Calculations on Al replacing Ga (site 1 of 2) in YSc2Ga3N6 (#12) (substituted fraction x = 1/9) with SCAN0 yield a theoretical maximum bandgap in the neighbourhood of the Fermi energy of 3.580 eV and a theoretical energy separation between the highest filled and lowest empty states of 3.580 eV.
With N12-SX, we obtain for Cd4Zn2S3Te3 (#156) a theoretical maximum bandgap in the neighbourhood of the Fermi energy of 1.036 eV and a theoretical energy separation between the highest filled and lowest empty states of 1.036 eV.